We ran r²SCAN on MAX-phase Ti2AlN (10-11) (top layer Al, then Ti) and found that its work function Φ is 3.9 eV.
We ran r²SCAN on yttrium platinum antimonide (100) [F-43m, #216] (top layer YSb, then Pt) and found that its work function Φ is 3.0 eV.
When Cr2TiS4 (001) [C2/m, #12] (top layer S, then Ti) is calculated with r²SCAN, the work function Φ is 4.9 eV.
We ran r²SCAN on Ba6Ge5N2 (010) [Pmmn, #59] (top layer Ge, then Ba) and found that its work function Φ is 2.7 eV.